First-principles data

1. molybdenum monocarbide (No. 187), Rh replacing C (RhC): optB86b-vdW on r2SCAN geometries (remark: not checked against measurements) solution energy of Rh relative to bulk Rh and diamond 6.38 eV
2. a 6-atom Ru cluster on Si(111), with one CH3 on each top Si atom, unreacted with the surface: r2SCAN+rVV10 (remark: this method missed its lab check; may include a change of the surface itself; an atom lies within the surface; the lowest form lies wholly beneath the top layer; the flat form isn't level) relative energy of the upright or heaped isomer with respect to the flat-lying isomer 0.96 eV
3. an adlayer of AlCl on Al-terminated NiAl(100), 1.0 nm² cell: rev-vdW-DF2 (remark: at best metastable in rev-vdW-DF2; a forced packing, past saturation) work function for an areal density of 12.1 adsorbates per nm² 4.94 eV, q_Bader per adsorbate (average, 12.1 nm⁻²) -0.05 e
4. CHOH adsorbed on Ir(211) precovered with 1.6 (EtCp) per nm², 1.82 nm² cell: r2SCAN+rVV10//rev-vdW-DF2 (remark: the same calculation in rev-vdW-DF2 missed its lab check on clean surfaces) ΔE_f (vs. CH4(g), H2O(g), H2(g)) 0.44 eV
5. COOH/HfSi(210) adsorption system (Si-terminated surface, crystal axes chosen so that b < c < a): rev-vdW-DF2 total net Bader charge summed over the adsorbate atoms -1.36 e, change in work function due to adsorption of one adsorbate per 1.07 nm² -0.06 eV, maximum harmonic vibrational wavenumber of the adsorbate 3486 cm^-1
6. (101) face of α-cristobalite SiO2 carrying 4.9 OCH3 per nm², etch step (*O)3Si(OCH3) + H2O(g) → (*O)2Si(OCH3)(OH) + *OH (H2O breaking the Si-O back bond), 1.63 nm² slab model: RPBE//r2SCAN+rVV10 (remark: not checked against measurements) reactant adsorption energy (negative if bound) 0.03 eV, E(product) − E(separated reactants) 0.67 eV, product energy relative to the separated reactants at the best site found 0.54 eV
7. transformation of HF plus Ge(OH)(OGeOH) into GeF(OH) plus Ge(OH)2 under aqueous conditions, pure water as a continuum only, non-dissociated solutes at 1 mol/L: PBE0-D3(BJ)/SMD//B3LYP-D4 (remark: checked against only a few measurements; the continuum hydrates HF too weakly) ΔG_rxn at 25 °C -36.1 kJ mol⁻¹
8. the reaction CH2C(CH)NH2* → CH2C(CH)NH* + H* on Al/Cu-terminated θ-CuAl2(101): harmonic transition-state theory on optB88-vdW//rev-vdW-DF2 (remark: the same calculation in rev-vdW-DF2 missed its lab check on barriers; a pose that displaces a surface atom is lower) lg(k_rev/s⁻¹) at 300 °C, site-normalised, unit coverages 1.3
9. single Cu atom adsorbed on monolayer WS2: r2SCAN+rVV10 nearest-neighbour distance to S at the saddle point for the most facile hop 2.26 Å, height above the topmost atom of the clean surface at the saddle point of the lowest-barrier hop 1.61 Å, Bader charge at the saddle point for the most favorable hop 0.30 e, absolute value of the Hirshfeld-projected spin moment on the adatom, easiest-hop TS 0.43 μB
10. reaction SiH2I2* → SiH2I* + I* on Ni-terminated δ-Ni2Si(100) (axes b < a < c) precovered with 5.7 I per nm², lateral cell area: 1.05 nm²: rev-vdW-DF2 (remark: a lower path, on which other bonds change too, may exist) transition-state Si–I bond length for the bond being broken 3.24 Å, abs(ν_imag) at the TS, rigid slab 51 cm^-1, Q_ads^TS (Bader, net) -0.22 e, ZPE correction to E_a,fwd -0.01 eV
11. hydroxylated (0001) slab of hexagonal La2O3 (OH coverage: 10.0 nm⁻²), surface O atom (bonded to 2 La, and to Ta of the adsorbate; 0.2 Å below the adsorbate-free surface's top heavy atom) beside the adsorbed product of the step O-Ta(NtBu)(NEt2)2* + H2O → O-Ta(NtBu)(NEt2)(OH)* + HNEt2 (earlier: Ta(NtBu)(NEt2)3 binds at O-H and loses NEt2 as HNEt2), adsorption density 0.83 nm⁻²: HSE06 ΔSCF on r2SCAN+rVV10 geometries (remark: its lab check passed, but had no case like this; one of several forms of this termination; the surface is metastable, as it has a lower form; the product may have lower forms; a little less sure, as it converged slowly) O 1s BE (vs. E_vac of the adsorbate-free surface, one-point calibration to experiment) 532.97 eV
12. rutile germanium dioxide (No. 136), complex formed by Al replacing Ge and an O-site vacancy (AlGe–VO), charge 0, spin 1/2, about C2v symmetry, nucleus: Ge with 6 O at 1.87 to 1.91 Å, 3.42 Å from the atom with the most spin, mean of 4 alike: PBEsol on HSE06 geometries (remark: this charge is never the stable one) C_Q(⁷³Ge) 14.5 MHz, site spin magnetisation (Voronoi-cell integration) 0.006 electrons
13. AlN(0001):NH2(0.75 ML)+NH3(0.25 ML) on top Al atoms, one impact of a neutral 25 eV Ar atom, normal incidence (θ = 0°), target point 0.1 Å from the highest Al atom, passing 0.75 Å from H 0.6 Å above the top and 0.90 Å from H 0.5 Å above the top, slab held at 0 K, depth below the uppermost host atom (negative values above it): r2SCAN molecular dynamics (remark: one trajectory, not a mean) r(projectile–nearest atom) at t = 1.2 fs 2.97 Å, r(projectile–nearest atom) at t = 7.1 fs 2.35 Å, r(projectile–nearest atom) at t = 13 fs 1.84 Å, r(projectile–nearest atom) at t = 20.3 fs 1.76 Å, r(projectile–nearest atom) at t = 32.4 fs 1.74 Å, r(projectile–nearest atom) at t = 56.9 fs 2.28 Å
14. trivalent Si center back-bonded to two Si atoms and one O atom near the Si(001)/HfO2 interface, 0.4 Å into the Si from interface 1, the upper (001) face of Si against HfO2, total charge 0, reaction: Si-H + HF → Si-F + H2: r2SCAN+rVV10 (remark: one path at one site in one model; not checked against measurements) E_a (forward) 0.63 eV, activation energy of the reverse reaction 1.65 eV, energy difference between final and initial states, E_f − E_i -1.02 eV
15. bare wurtzite ZnO(10-10), C atom (in C5H7O2; bonded to 3 H and C; one of 2 alike) of reacted acetylacetone (enol) (split into C5H7O2 (on Zn) and H (on O)), coverage 0.75 per nm²: r2SCAN on r2SCAN+rVV10 geometries (remark: other products may be lower) Q_Bader of C (ground state) -0.03 e, atoms-in-molecules (AIM) charge on C with the core vacancy present and its charge counted -1.13 e, number of electrons gained by the adsorbate on core-hole formation from Bader analysis, which overestimates the charge transfer 0.14
16. bimolecular surface reaction of Zn(C2H5)2 and WCl5 adsorbates to Zn(C2H5)2Cl and WCl4 adsorbates on the (110) face of tungsten: RPBE//rev-vdW-DF2 (remark: this method puts whole depositions too far uphill; a bond is so stretched that an adsorbate may be little more than its pieces) energy of reaction with all species adsorbed separately 0.49 eV
17. V2AlC (P63/mmc), W migration by the vacancy mechanism, on Al's site, paired with a vacancy of Al: RPBE on r2SCAN geometries (remark: the same calculation in r2SCAN missed its lab check) extrinsic diffusion activation energy (fixed vacancy concentration) 1.36 eV
18. reaction SiH3N(CH3)2* → N(CH3)2* + SiH3* on Ru/Si-terminated CsCl-type RuSi(110) precovered with 12.3 F per nm², lateral cell area: 0.97 nm²: r2SCAN+rVV10//rev-vdW-DF2 (remark: the same calculation in rev-vdW-DF2 missed its lab check on clean surfaces' barriers; the surface itself rearranges; the layer rearranges into a lower form than its reference; an adsorbed state may be short-lived; it may split as it lands; the layer has a lower arrangement that the search missed; counts from the reactant's rearranged layer; the top may be too high, as its layer is in a higher form than the reactant's; may include a further rebuilding of the surface; only an estimate, as no saddle converged) transition-state energy relative to the adsorbed reactant 6.45 eV
19. amorphous In-Ga-Zn-O (In:Ga:Zn = 1:1:2), In atom (bonded to 5 O; 3.66 Å from the defect) at an O vacancy (charge +2; the missing O was bonded to 4 Zn; nearest metals Zn at 1.9 Å, Zn at 2.2 Å, Zn at 2.4 Å, Zn at 2.7 Å and Zn at 2.9 Å): r2SCAN (remark: not checked against measurements; a learned potential made the glass; without the cell's charged background, about 0.2 eV higher per unit of positive charge; with the core hole its sign may differ) initial-state In 1s core-level binding energy shift relative to the In average in the defect-free film 0.07 eV, initial-state In 1s core-level binding energy shift relative to the same atom in the defect-free structure 0.08 eV
20. otherwise adsorbate-free GaSb(110) surface, reaction AsH2C(CH3)3(g) + CH3* → AsHC(CH3)3* + CH4(g) (exchange with a surface group; the molecule's H atom bonds to the surface group's C atom, and the rest of the molecule stays on the surface) at a surface Ga atom, H bonded to a neighbouring Sb, A = 1.58 nm² per cell: rev-vdW-DF2//r2SCAN+rVV10 (remark: not checked against measurements) adsorption energy before reaction (negative if bound) -0.82 eV, reaction energy after desorption of the gaseous product, relative to the separated reactants -0.90 eV, energy of the adsorbed products relative to the separated reactants, before desorption -1.06 eV, desorption energy E_des (gaseous product) 0.15 eV
21. amorphous In-Ga-O with In:Ga = 1:5, O atom (bonded to 1 In and 2 Ga; 3.07 Å from the defect) at an O vacancy with two H 4.2 and 7.2 Å away (charge +2; as one H on metal and a hydroxyl; the missing O was bonded to 3 Ga; the metals nearest to the vacant site are Ga at 1.9 Å, Ga at 2.2 Å, Ga at 2.3 Å, Ga at 3.0 Å and Ga at 3.0 Å): r2SCAN (remark: not checked against measurements; a learned potential made the glass; without the cell's charged background, about 0.2 eV higher per unit of positive charge; with the core hole its sign may differ) initial-state O 1s core-level binding energy shift relative to the O average in the defect-free film 0.28 eV, initial-state O 1s core-level binding energy shift relative to the same atom in the defect-free structure 0.64 eV
22. the reaction Mo(NH2)I4* + H* → Mo(NH2)I3* + HI* on Mo/N-terminated β-Mo2N(001): rev-vdW-DF2 (remark: this method puts whole depositions too far uphill; close to its periodic image, so may depend on the cell's size; the program warned about an electronic state) energy of reaction with all species adsorbed separately 1.15 eV
23. amorphous In-Ga-Zn oxide (In:Ga:Zn = 3:1:1), O atom (bonded to 3 In and 1 Zn at 2.02 to 2.33 Å), defect-free, quenched sample 5: HSE06 on r2SCAN geometries (remark: such values missed their lab check; a learned potential made the glass) ¹⁷O quadrupole coupling constant (C_Q) 5.16 MHz
24. second TS of F⁻-induced Zr–O bond scission in aqueous Zr(OH)3-OZr(OH)3 (a molecular model of ZrO2), no further explicit waters, etchant at 1 mol/L, a path on which the metal first binds the new group; at this point: Zr-O breaks: B3LYP-D4/C-PCM Zr–O_LG distance (LG: leaving group) 3.109 Å, abs(ν_imag) 102 cm^-1